Simulation summary

Au₅Ag₄Ge in P4/mmm, tetragonal by PBEsol+D3(BJ) => electronic DOS in a window of about ±0.2 eV centered on the Fermi energy 0.316 states/eV per atom
Pd₅Ag₄Zn(110) slab in P4/mmm, tetragonal, d_slab = 6.0 Å by r²SCAN+D3(BJ)-ATM => electronic DOS in a window of about ±0.2 eV centered on the Fermi energy 0.526 states/eV per atom
Y₃MnAl₃Ge₂(10-10) slab in P-62m, hexagonal, d_slab = 17.9 Å by r2SCAN (remark: not the ground state) => electronic DOS in a window of about ±0.2 eV centered on the Fermi energy 0.426 states/eV per atom, max. atomic spin moment m_s 3.215 Bohr magnetons
TaMoAs2 in P-3m1 by r²SCAN+SOC => electronic DOS in a window of about ±0.2 eV centered on the Fermi energy 0.421 states/eV per atom, avg. Fermi velocity v_F 4.440 10⁵ m/s
Ru₂Co₃, (001)-cut slab, around 13 Å thick, {110} surface in the parent cubic setting by v2-sregTM => electronic DOS in a window of about ±0.2 eV centered on the Fermi energy 1.429 states/eV per atom, spin polarization ratio near the Fermi energy -22.32 %, max. atomic spin moment m_s 1.681 Bohr magnetons
Ti4CrGa3 in I4/mmm, (100) surface, 4.3 Å film by HSE06 => electronic DOS in a window of about ±0.2 eV centered on the Fermi energy 0.814 states/eV per atom
FeCo3Ni8 in P-31m, (10-10) surface, 3.7 Å film by HSEsol (remark: doubtful: the cells may be in different spin or electronic states, so their differences needn't come from the stated change) => electronic DOS in a window of about ±0.2 eV centered on the Fermi energy 0.220 states/eV per atom, spin polarization ratio near the Fermi energy 9.59 %, max. atomic spin moment m_s 3.325 Bohr magnetons
YbPb(110) slab in P4/mmm, tetragonal, d_slab = 10.0 Å by HISS (remark: doubtful) => electronic DOS in a window of about ±0.2 eV centered on the Fermi energy 0.486 states/eV per atom
Y2NiZn in Fm-3m, (110) surface, 9.7 Å film by LDA => electronic DOS in a window of about ±0.2 eV centered on the Fermi energy 0.799 states/eV per atom
Ag₂Cu₇(110) slab in Immm, orthorhombic, d_slab = 8.4 Å by PBEsol => electronic DOS in a window of about ±0.2 eV centered on the Fermi energy 0.307 states/eV per atom
Sc₄FeZn₃(110) slab in P4/mmm, tetragonal, d_slab = 6.8 Å by HSE06 => electronic DOS in a window of about ±0.2 eV centered on the Fermi energy 0.512 states/eV per atom, spin polarization ratio near the Fermi energy 4.96 %, max. atomic spin moment m_s 2.720 Bohr magnetons
PdCuSn(001) slab in I4/mmm, tetragonal, d_slab = 20.3 Å by r²SCAN+SOC (remark: doubtful) => electronic DOS in a window of about ±0.2 eV centered on the Fermi energy 0.428 states/eV per atom
Ni₂Au₃CuSn₆(11-20) slab in P-31m, trigonal, d_slab = 10.7 Å by PBEsol (remark: doubtful) => electronic DOS in a window of about ±0.2 eV centered on the Fermi energy 0.522 states/eV per atom
CrGe(10-10) slab in P6/mmm, hexagonal, d_slab = 10.0 Å by PBEsol => electronic DOS in a window of about ±0.2 eV centered on the Fermi energy 0.740 states/eV per atom
NbWS₂Te₂ in Cm, monoclinic, 2D sheet, 1 monolayer by rVV10 => electronic DOS in a window of about ±0.2 eV centered on the Fermi energy 0.671 states/eV per atom
ZrPtCuAl(110) slab in F-43m, cubic, d_slab = 8.9 Å by MGGAC => electronic DOS in a window of about ±0.2 eV centered on the Fermi energy 0.450 states/eV per atom